Computed values

Within GGA-PBEsol, trigonal AlSiCN (P3m1, #156) ([11-20] axis strained by -2.4%, remaining dimensions unchanged) is found to have a strain-induced change in total energy of 8.713 meV/atom and a stress along the uniaxial loading direction (positive for tension) of -11.23 GPa.

Within r2SCAN meta-GGA, tetragonal ordered In0.5Ga0.5N (P-4m2, #115) ((100) biaxial strain, ε = +2%) is found to have a strain-induced change in total energy of 10.47 meV/atom and a mean in-plane stress (negative in compression) of 6.355 GPa.

Within GFN1-xTB (tight binding), orthorhombic ordered InP0.8Sb0.2 (Imm2, #44) ((100) biaxial strain, ε = -3.6%) is found to have a strain-induced change in total energy of 21.25 meV/atom and a mean in-plane stress (negative in compression) of -3.317 GPa.

orthorhombic tridymite (SiO2) (C2221) (-3% uniaxial strain along [001], other dimensions held) was studied in MACE-MPA-0 (machine-learned potential), where its strain-induced change in total energy equals 3.518 meV/atom and its stress along the uniaxial loading direction (positive for tension) equals -2.343 GPa.

Within GGA-PBEsol, Ag2ZnSiS4 (I-4) (+1.6% uniaxial strain along [110], other dimensions held) is found to have a strain-induced change in total energy of 1.805 meV/atom and a stress along the uniaxial loading direction (positive for tension) of 1.768 GPa.

Within r2SCAN meta-GGA, triclinic CaZrPbO5 (P-1, #2) (under uniaxial strain of +1.2% in the [100] direction) is found to have a strain-induced change in total energy of 0.907 meV/atom and a stress along the uniaxial loading direction (positive for tension) of 1.699 GPa.

ε-InSe (under uniaxial strain of -2% in the [0001] direction) was studied in PET-MAD-S 1.6+D3(BJ) (machine-learned potential), where its strain-induced change in total energy equals 1.352 meV/atom and its stress along the uniaxial loading direction (positive for tension) equals -0.769 GPa.

Within r2SCAN+D3(BJ)-ATM, In3Al2Sb2As3 (R3m) (+2% uniaxial strain along [1-100], other dimensions held) is found to have a strain-induced change in total energy of 3.472 meV/atom and a stress along the uniaxial loading direction (positive for tension) of 1.947 GPa.

Within PET-OMat-S (machine-learned potential), rhombohedral TlSbF6 (R-3m, #166) (strained +1.5% in shear between [1-100] and [11-20]) is found to have a strain-induced change in total energy of -0.968 meV/atom and a τ of 0.066 GPa.

Within r2SCAN meta-GGA, CsTiO6Cl (P312) (-1.2% biaxial strain in the (0001) plane) is found to have a strain-induced change in total energy of 3.529 meV/atom and a mean in-plane stress (negative in compression) of -3.100 GPa.

tetragonal ordered Mg0.5Cd0.5PtIn (P-4m2, #115) ((001) biaxial strain, ε = +2%) was studied in HSE06 hybrid DFT (remark: doubtful), where its strain-induced change in total energy equals 4.635 meV/atom.

Within EAM (force field), tetragonal TiMoCu (P4/nmm, #129) ((100) biaxial strain, ε = -0.75%) is found to have a strain-induced change in total energy of 1.031 meV/atom and a mean in-plane stress (negative in compression) of -1.485 GPa.